DFT results

We ran PBEsol (partly with r2SCAN force constants) + T-matrix and Boltzmann transport on interstitial H in wurtzite GaN in P63mc (charge +1, no free-carrier scattering, 1e20 defects/cm³, averaged over directions) (remark: the same calculation in r2SCAN missed its lab check on dopants that give free carriers; the defect's scattering is probably a little low; rough, as an atom is too loosely held to be harmonic) and found that its lattice thermal conductivity at 300 K (free paths limited by boundaries to 20 nm) is 15.7 W/(m K), its lattice thermal conductivity at 300 K (free paths limited by boundaries to 100 nm) is 33.3 W/(m K) and its lattice thermal conductivity at 300 K (free paths limited by boundaries to 1000 nm) is 56.1 W/(m K).
We ran r2SCAN + T-matrix and Boltzmann transport on antimony substituting for phosphorus in zincblende BP in F-43m (neutral, defect concentration 1 × 10²⁰ cm⁻³) (remark: this method missed its lab check) and found that its lattice thermal conductivity at 300 K (free paths limited by boundaries to 20 nm) is 27.3 W/(m K), its lattice thermal conductivity at 300 K (free paths limited by boundaries to 100 nm) is 59.6 W/(m K) and its lattice thermal conductivity at 300 K (free paths limited by boundaries to 1000 nm) is 93.5 W/(m K).
We ran PBEsol (partly with r2SCAN force constants) + T-matrix and Boltzmann transport on selenium substituting for carbon in 4H-SiC in P63mc (polytype 4H, site C_h, defect charge q = 0, defect conc. 1E20/cm3, directional avg.) (remark: the same calculation in r2SCAN missed its lab check; from a small supercell, whose images affect the defect strongly) and found that its lattice thermal conductivity at 300 K (free paths limited by boundaries to 20 nm) is 23.1 W/(m K), its lattice thermal conductivity at 300 K (free paths limited by boundaries to 100 nm) is 45.5 W/(m K) and its lattice thermal conductivity at 300 K (free paths limited by boundaries to 1000 nm) is 74.3 W/(m K).
When gold substituting for aluminum in α-Al2O3 (q = +2, without phonon-carrier scattering, orientational average) is calculated with HSE06 (partly with r2SCAN force constants) + T-matrix and Boltzmann transport (remark: the same calculation in r2SCAN missed its lab check on dopants that give free carriers; the defect's scattering is probably a little low; may not be converged in the phonon mesh), the lattice thermal conductivity at 300 K (1e17 defects/cm³) is 37.3 W/(m K), the lattice thermal conductivity at 300 K (1e18 defects/cm³) is 37.0 W/(m K), the lattice thermal conductivity at 300 K (1e19 defects/cm³) is 34.4 W/(m K), the lattice thermal conductivity at 300 K (1e20 defects/cm³) is 23.8 W/(m K) and the lattice thermal conductivity at 300 K (1e21 defects/cm³) is 9.86 W/(m K).